Task: estimate the HISS result for the vacancy-sulfur pair (V_O–S_O) in monoclinic hafnium(IV) oxide (O sites: CN = 3 to Hf, d_avg = 2.08 Å, and CN = 3 to Hf, d_avg = 2.08 Å, M = 1 μB (q = +3), 0 μB (q = +2), metastable at q = +3) (remark: it has rearranged away from the named sites; one charge is never the lowest (negative U); the host also self-traps holes; such barriers missed their lab check, and real ones can be far lower).
Answer: height of the crossing point above the initial-state minimum in the configuration coordinate diagram, hole capture at q = +2 0.00 eV and nonradiative hole capture barrier in the Marcus approximation, charge state +2 before capture 0.00 eV